ordered Mg$_{0.25}$Cd$_{0.25}$Zn$_{0.5}$Te (R3m, #160), neutral Te vacancy (V$_{\mathrm{Te}}$) (next to 3 Mg and 1 Zn), 32-atom host supercell by evGW@r²SCAN => calculated widest band gap in the vicinity of the Fermi level 1.757 eV, calculated E$_{gap}$ (HOMO-LUMO) 1.757 eV
chalcopyrite AlAgSe$_{2}$ (I$\bar{4}$2d, #122), Ti on the Al site (Ti$_{\mathrm{Al}}$), 1 of 10 replaced by HSE06 (remark: doubtful) => calculated widest band gap in the vicinity of the Fermi level 1.990 eV [lab value: undoped AlAgSe2 (chalcopyrite, I-42d): band gap 2.55 eV]